Simulation summary

Formula & Space group & System & Functional & Result \\
\hline
CoPt2Pd (110) & P4/mmm & 5.7 Å film & r2SCAN meta-GGA & mean distance to the nearest neighbour 2.629 Å; distance between the film's outermost nuclei 3.982 Å; shortest distance between two atoms 2.578 Å \\
ScIrO4 (001) & P2_1/c & 7.0 Å film & r2SCAN meta-GGA & mean distance to the nearest neighbour 1.927 Å; distance between the film's outermost nuclei 6.042 Å; shortest distance between two atoms 1.830 Å \\
Zn3Al (11-20) & R-3m & 7.0 Å film & r2SCAN meta-GGA & mean distance to the nearest neighbour 2.604 Å; distance between the film's outermost nuclei 5.549 Å; shortest distance between two atoms 2.546 Å \\
TiRu3Al2 & - & (010)-cut slab, about 13 Å thick ({110} on the underlying cubic axes), with Ga for the outermost Al & GGA-PBEsol & mean distance to the nearest neighbour 2.563 Å; height between the outermost atoms 10.58 Å; distance from a replaced site to the nearest atom of the rest of the film 2.600 Å \\
AgCu4Al2 & - & (100)-cut slab, about 8 Å thick (on the ordered crystal's own axes), with Ir for the outermost Ag & GGA-PBEsol & mean distance to the nearest neighbour 2.476 Å; height between the outermost atoms 6.233 Å; distance from a replaced site to the nearest atom of the rest of the film 2.561 Å \\
InAlPSb & P3m1 & (11-20) surface, 8.5 Å film & HSE06 hybrid DFT & mean distance to the nearest neighbour 2.509 Å; distance between the film's outermost nuclei 7.662 Å; shortest distance between two atoms 2.297 Å \\
LaZrSbO6 (11-20) & P312 & 8.1 Å film & HSE06 hybrid DFT & mean distance to the nearest neighbour 1.994 Å; distance between the film's outermost nuclei 7.141 Å; shortest distance between two atoms 1.890 Å \\
NiAgIn2 (010) & Imm2 & 6.5 Å film & r2SCAN meta-GGA & mean distance to the nearest neighbour 2.649 Å; distance between the film's outermost nuclei 5.463 Å; shortest distance between two atoms 2.569 Å \\
LaAl3O6 (001) & C2/c & 8.2 Å film & HSE06 hybrid DFT & mean distance to the nearest neighbour 1.771 Å; distance between the film's outermost nuclei 7.237 Å; shortest distance between two atoms 1.669 Å \\
NiSbO2 (001) & C222_1 & 9.8 Å film & GGA-PBEsol & mean distance to the nearest neighbour 1.913 Å; distance between the film's outermost nuclei 9.243 Å; shortest distance between two atoms 1.782 Å \\
Li2BaGeO4 (100) & I-42m & 13.4 Å film & HSE06 hybrid DFT & mean distance to the nearest neighbour 1.925 Å; distance between the film's outermost nuclei 12.48 Å; shortest distance between two atoms 1.742 Å \\
NiYb & Pnma & (010) surface, 7.8 Å film & GGA-PBEsol & mean distance to the nearest neighbour 2.533 Å; distance between the film's outermost nuclei 5.888 Å; shortest distance between two atoms 2.275 Å \\
Ta2NbWC4 (110) & P4mm & 11.1 Å film & r2SCAN meta-GGA & mean distance to the nearest neighbour 2.145 Å; distance between the film's outermost nuclei 9.094 Å; shortest distance between two atoms 2.024 Å \\
CsRbPb2Bi2 (010) & Imm2 & 7.0 Å film & HSE06 hybrid DFT & mean distance to the nearest neighbour 3.383 Å; distance between the film's outermost nuclei 6.068 Å; shortest distance between two atoms 3.034 Å \\
La2YNi2B2N3 (100) & I4/mmm & 3.6 Å film & r2SCAN meta-GGA & mean distance to the nearest neighbour 1.898 Å; distance between the film's outermost nuclei 1.974 Å; shortest distance between two atoms 1.424 Å \\
RuCuGa2 (110) & P4/mmm & 4.4 Å film & r2SCAN meta-GGA & mean distance to the nearest neighbour 2.588 Å; distance between the film's outermost nuclei 2.324 Å; shortest distance between two atoms 2.580 Å \\